Compound	Space group	System	Functional	Remark	Result
BiMnO4	Cmmm, orthorhombic	Cd_Mn, 1 in 4	DFT-PBEsol	-	energy of substitution 2.52 eV
Pt8V	I4/mmm, tetragonal	(110)-oriented surface, 17.6 Å film	DFT-r2SCAN	-	mean NN distance 2.669 Å; separation of the film's two opposite outermost atomic planes 15.59 Å; smallest interatomic separation 2.589 Å
Ba2ScP2	C2/c	Se substituting for P, 1 in 12	DFT-PBEsol	-	energy of substitution -0.63 eV
Al3Cr2	P4132, cubic	(001)-oriented surface, 6.5 Å film	DFT-PBEsol	doubtful	E_surf 2.00 J/m^2